Calculated properties

Within GGA-PBEsol, selenospinel CuRh2Se4 ((001) biaxial strain, ε = +1.6%) is found to have a mean density of states in a window of roughly ±0.4 eV centred on E_F of 0.450 states/eV per atom, an E(ε) − E(0) of 4.083 meV atom⁻¹ and an average in-plane normal stress (+ tensile, − compressive) of 2.136 GPa.
HfMo2N3 (C2/m) (C2/m configuration, 33% heteroatomic pairs) was studied in PW91, where its mean density of states in a window of roughly ±0.4 eV centred on E_F equals 0.346 states/eV per atom.
Within revPBE, HfNbV2O8 (P2/m) (remark: doubtful: the average over energy may be far from the value at the Fermi level itself, and can even change the other way) is found to have a mean density of states in a window of roughly ±0.4 eV centred on E_F of 0.519 states/eV per atom.
hafnium monosilicide (Cmmm) (Cmmm symmetry prior to relaxation) was studied in GGA-PBE, where its mean density of states in a window of roughly ±0.4 eV centred on E_F equals 0.515 states/eV per atom.
Within r²SCAN, TaW2MoSe8 (P3m1) is found to have a mean density of states in a window of roughly ±0.4 eV centred on E_F of 0.186 states/eV per atom.
Zr6NbN7 (R-3m) (-1.5% biaxial strain in (0001), no Poisson relaxation) was studied in GGA-PBEsol, where its mean density of states in a window of roughly ±0.4 eV centred on E_F equals 0.322 states/eV per atom, its E(ε) − E(0) equals 10.71 meV atom⁻¹ and its average in-plane normal stress (+ tensile, − compressive) equals -10.14 GPa.
Ba5Bi3 (P63/mcm) (+2% strain applied along the [1-100] axis) was studied in GGA-PBEsol (remark: doubtful), where its mean density of states in a window of roughly ±0.4 eV centred on E_F equals 0.457 states/eV per atom.
Zn2Cd3Sn3O8 (P4mm) was studied in r²SCAN+rVV10, where its mean density of states in a window of roughly ±0.4 eV centred on E_F equals 0.172 states/eV per atom.
Ti4Co7Ge6 (Im-3m) (on the lattice of Zr4Co7Ge6) was studied in PBE+rVV10L, where its mean density of states in a window of roughly ±0.4 eV centred on E_F equals 0.798 states/eV per atom.
ZrPtPd2Ge2 (P2/m) was studied in AM05, where its mean density of states in a window of roughly ±0.4 eV centred on E_F equals 0.595 states/eV per atom.
Within GGA-PBEsol, Zr4GeP7 (Pm) is found to have a mean density of states in a window of roughly ±0.4 eV centred on E_F of 0.188 states/eV per atom.
Within r²SCAN, Pb2RuNbO6 (I4/m) is found to have a mean density of states in a window of roughly ±0.4 eV centred on E_F of 0.267 states/eV per atom, a spin polarisation near the Fermi level of -90.21 % and a largest atomic spin magnetic moment of 0.827 μB.
Within GGA-PBE, Au4InAgSn6 (P3m1) is found to have a mean density of states in a window of roughly ±0.4 eV centred on E_F of 0.425 states/eV per atom.
Within vdW-DF, Au5CoSn6 (P-3m1) is found to have a mean density of states in a window of roughly ±0.4 eV centred on E_F of 0.538 states/eV per atom.
SnGe3 (Cm) was studied in GGA-PBEsol, where its mean density of states in a window of roughly ±0.4 eV centred on E_F equals 0.091 states/eV per atom.
Mg3Cu5O8 (Pm) was studied in GGA-PBEsol, where its mean density of states in a window of roughly ±0.4 eV centred on E_F equals 0.799 states/eV per atom.
TiTaHfCo9 (P4mm) was studied in GGA-PBEsol, where its mean density of states in a window of roughly ±0.4 eV centred on E_F equals 1.277 states/eV per atom, its spin polarisation near the Fermi level equals -9.15 % and its largest atomic spin magnetic moment equals 0.444 μB.
Within GGA-PBE, Nb3TiO8 (C2/m) (-4.5% biaxial strain in (001), no Poisson relaxation) is found to have a mean density of states in a window of roughly ±0.4 eV centred on E_F of 0.439 states/eV per atom, an E(ε) − E(0) of 71.22 meV atom⁻¹ and an average in-plane normal stress (+ tensile, − compressive) of -20.72 GPa.
Within GGA-PBEsol, Mn2AgAl (P4/mmm) (moments aligned ferromagnetically) is found to have a mean density of states in a window of roughly ±0.4 eV centred on E_F of 0.798 states/eV per atom, a spin polarisation near the Fermi level of -46.18 % and a largest atomic spin magnetic moment of 2.921 μB.
gamma-nickel (AFM stacking of FM (111) layers) was studied in DFT-LDA (remark: doubtful), where its mean density of states in a window of roughly ±0.4 eV centred on E_F equals 2.049 states/eV per atom.
Pu2C3-type dilanthanum tricarbide ((001) biaxial strain, ε = +0.8%) was studied in r²SCAN, where its mean density of states in a window of roughly ±0.4 eV centred on E_F equals 0.621 states/eV per atom.
Within GGA-PBEsol, α-Ti3C2Si is found to have a mean density of states in a window of roughly ±0.4 eV centred on E_F of 0.305 states/eV per atom.
CoNi3Cu8 (Pm-3m) (-2.4% biaxial strain in the (110) plane) was studied in GGA-PBE, where its mean density of states in a window of roughly ±0.4 eV centred on E_F equals 0.872 states/eV per atom, its spin polarisation near the Fermi level equals -25.59 %, its largest atomic spin magnetic moment equals 1.607 μB, its E(ε) − E(0) equals 4.495 meV atom⁻¹ and its average in-plane normal stress (+ tensile, − compressive) equals -2.515 GPa.
ZrTa5C6 (P-3m1) ((0001) biaxial strain, ε = -1%) was studied in GGA-PBE, where its mean density of states in a window of roughly ±0.4 eV centred on E_F equals 0.300 states/eV per atom, its E(ε) − E(0) equals 4.393 meV atom⁻¹ and its average in-plane normal stress (+ tensile, − compressive) equals -6.180 GPa.
Pd8In3Sn (P-6m2) was studied in LAK, where its mean density of states in a window of roughly ±0.4 eV centred on E_F equals 0.393 states/eV per atom.
Within GGA-PBE, HfV3Si8 (Amm2) (on the lattice of HfTi3Si8) is found to have a mean density of states in a window of roughly ±0.4 eV centred on E_F of 0.588 states/eV per atom.
Within PBE+D3(BJ), Sn2S2SeTe (P3m1) (-1.5% strain applied along the [0001] axis) is found to have a mean density of states in a window of roughly ±0.4 eV centred on E_F of 0.261 states/eV per atom, an E(ε) − E(0) of 0.603 meV atom⁻¹ and a uniaxial stress (tension positive) of -0.462 GPa.
Within DFT-LDA, ThB12 (Fm-3m) is found to have a mean density of states in a window of roughly ±0.4 eV centred on E_F of 0.129 states/eV per atom.
Within GGA-PBE, Nb3CN2 (C2/m) (+3.6% strain applied along the [001] axis) is found to have a mean density of states in a window of roughly ±0.4 eV centred on E_F of 0.405 states/eV per atom, an E(ε) − E(0) of 15.19 meV atom⁻¹ and a uniaxial stress (tension positive) of 11.93 GPa.
Ti3CoSi8 (Pm-3m) (in the CoNi3Si8 lattice) was studied in DFT-LDA, where its mean density of states in a window of roughly ±0.4 eV centred on E_F equals 0.575 states/eV per atom.
Within RPBE, Ni8GeSi3 (Pm) is found to have a mean density of states in a window of roughly ±0.4 eV centred on E_F of 0.425 states/eV per atom.
Within GGA-PBEsol, MnFe2Pt4Ni5 (P4mm) (-3% strain applied along the [001] axis) is found to have a mean density of states in a window of roughly ±0.4 eV centred on E_F of 0.932 states/eV per atom, a spin polarisation near the Fermi level of -32.52 %, a largest atomic spin magnetic moment of 3.420 μB, an E(ε) − E(0) of 5.772 meV atom⁻¹ and a uniaxial stress (tension positive) of -4.703 GPa.